With PET-OMat-S (machine-learned potential), we obtain for Ir2In3 in P-3m1 a bulk modulus of 122 GPa.
Calculations on tetragonal PbZnP2 in I-42d with PBEsol yield a bulk modulus of 64 GPa.
Calculations on orthorhombic AgScBaSe3 in Cmcm with PET-OMAD-S (machine-learned potential) yield a bulk modulus of 51 GPa.
Calculations on LaCd2SnGe in I4mm with PBEsol yield a bulk modulus of 65 GPa.
Calculations on monoclinic Ca5Sr3N4Se in Cm with PET-OMat-S (machine-learned potential) yield a bulk modulus of 43 GPa.
Calculations on SrLi2Al3 in P6/mmm with SG4 yield a bulk modulus of 44 GPa.
With r2SCAN, we obtain for Sr2Au3Ga in Pmm2 a bulk modulus of 56 GPa.
Calculations on cubic InCuMg in F-43m with optPBE-vdW yield a bulk modulus of 54 GPa.
Calculations on monoclinic Al2GaInSbAs3 in Cm with r2SCAN yield a bulk modulus of 71 GPa.
Calculations on Y4Au3Cd in P4/mmm with PBEsol yield a bulk modulus of 84 GPa.
With PBEsol, we obtain for orthorhombic PdPtRuW in Pmmm a bulk modulus of 305 GPa.
With PET-OMat-S+D3(BJ) (machine-learned potential), we obtain for K2ZrH6 in P-62m a bulk modulus of 39 GPa.
Calculations on cubic Al3Cu in Pm-3n with PBEsol yield a bulk modulus of 95 GPa.
Calculations on tetragonal TaZrLuO6 in P4_2nm with PBEsol yield a bulk modulus of 205 GPa.
Calculations on rhombohedral Sn2ZnMnO6 in R3 with PBEsol yield a bulk modulus of 157 GPa.
Calculations on orthorhombic AgLi3Pd4Zr4 in Imm2 with PET-OMat-S (machine-learned potential) yield a bulk modulus of 89 GPa.